Calculated properties

We ran r2SCAN+rVV10 on MoO2Br2 adsorbed on a full inhibitor layer of (dimethylamino)trimethylsilane (bound by SiMe3(NMe2) → SiC5H14N* + ½ H2; 2.0 per nm²), less one molecule per cell, on clean (110) surface of tungsten (1.48 nm² cell) and found that its d_min(Br_molecule–W_surface) is 2.66 Å, its d_min(O_molecule–W_surface) is 1.87 Å, its d_min(Mo_molecule–W_surface) is 2.57 Å, its height of the precursor Mo atom above the topmost heavy atom of the undisturbed layer is -2.5 Å and its total Bader charge of the adsorbed molecule is -1.57 e.